First-principles data

| Formula | Functional | Al-H distance in the transition state (breaking bond) [Å] | Magnitude of the transition state's imaginary frequency (rigid slab) [cm-1] | Net Bader charge on the adsorbate in the transition state [e] | Zero-point correction to the forward barrier [eV] |
|---|---|---|---|---|---|
| the reaction AlH3Cl* → AlH2Cl* + H* on Al-terminated NiAl(100) | rev-vdW-DF2 | 2.73 | 74 | -1.92 | -0.05 |